Simulation summary

HSE06 on r2SCAN+rVV10 geometries predicts that the polar Pca2₁ phase of ZrO2 with 6.25 cat.% Lu and compensating vacancies on 1.56% of O sites ((111) film at -2% biaxial strain, one quasi-random Zr30Lu2O63 cell, lowest unconstrained path found for polarization reversal in 32 formula units) has a computed energy band gap (at the transition state) of 5.26 eV.
r2SCAN on HSE06 geometries predicts that a complex of interstitial O and Y at the Al position (O_i–Y_Al) in alpha-alumina (R-3c) (charge +2, spin 1, about C1 symmetry, nucleus: O with 4 Al at 1.87 to 1.99 Å, 2.48 Å from the atom with the most spin) has a quadrupolar coupling constant χ of oxygen-17 of 1.29 MHz and a N↑ − N↓ in the atom's Voronoi cell of 0.080 electrons.
ωB97M-V//ωB97X-D3(BJ) predicts that the gas-phase dissociation Co(acac)(C4H6)⁺ → Co(acac) + 1,3-C4H6⁺ (acac: acetylacetonato, ligand: butadiene) (remark: not checked against measurements; a ground state's spin is unsure) has a 0 K dissociation energy of 4.17 eV.
DFT-PBEsol predicts that the band of the antisymmetric C-H stretch of CH3 bonded to C (8 modes per cell) at the reacting site after the step O-SiMe3* + [AlMe2(OiPr)]2 → O-Al2Me3(OiPr)2* + SiMe4 (earlier: SiMe3(NMe2) binds at O-H and loses NMe2 as HNMe2) on α-cristobalite SiO2(101) with 4.9 single silanols per nm² (1.6 nm² cell) (remark: such values missed their lab check in r2SCAN+rVV10; the product may have lower forms) has a harmonic freq. (intensity-weighted avg.) of 3036 cm^-1.
DFT (r2SCAN) gives gallium phosphide (F-43m) (in shear on (111) along [11-2], other stresses relaxed) a shortest interatomic distance d(Ga–P) at the highest stress for pairs that were neighbours before straining of 2.35 Å and a largest separation of initially neighbouring gallium and phosphorus atoms at the highest stress reached of 2.46 Å.
rev-vdW-DF2 gives H diffusion in Ir (bulk) (remark: the same calculation in r2SCAN missed its lab check) a diffusion activation energy Q, including any defect formation of 0.31 eV.
r2SCAN+rVV10 gives a single Nb adatom on Os(0001) a closest Os separation at the diffusion saddle point (lowest-barrier hop) of 2.39 Å, an adatom height at the transition state of the easiest hop, relative to the clean surface's outermost atom of 1.91 Å, a Bader charge at the saddle point of the lowest-barrier hop of 0.96 e and an absolute Hirshfeld spin moment of the adatom at the saddle point of the easiest hop of 0.00 μB.
LAK on r2SCAN geometries gives an O atom (bonded to 3 In and 1 Zn; 2.81 Å from the defect) at an O vacancy holding one H (charge +1; as H on metal; the missing O was bonded to 3 In and 1 Ga; nearest metals Ga at 1.8 Å, In at 2.2 Å, In at 2.5 Å, In at 2.8 Å and In at 3.6 Å) in non-crystalline In–Ga–Zn oxide with [In]:[Ga]:[Zn] = 10:1:1 (remark: such values missed their lab check; a learned potential made the glass; the structure isn't a minimum in HSE06) a ¹⁷O quadrupolar coupling constant C_Q of 1.19 MHz.